We ran r2SCAN ΔSCF on r2SCAN+rVV10 geometries on a Hf atom (in C7H12HfNO; bonded to O, N and 5 C, and to 3 O of the surface) of the adsorbed product of the step O-Hf(C5H5)(NMe2)2* + H2O → O-Hf(C5H5)(NMe2)(OH)* + HNMe2 (earlier: HfCp(NMe2)3 binds at O-H and loses NMe2 as HNMe2) on hydroxylated monoclinic HfO2(001), with 7.6 bridging OH per nm² (coverage 0.95 per nm²) (remark: its lab check passed, but had no case like this; the product may have lower forms; less sure for a transition metal in a compound) and found that its hafnium 4f7/2 core-electron binding energy shift (ΔCEBE) from the same level in the substrate is 0.16 eV, its initial-state Hf 4f7/2 chemical shift referenced to the substrate signal is 0.24 eV and its final-state term of ΔEB(Hf 4f7/2) relative to the substrate peak is -0.08 eV.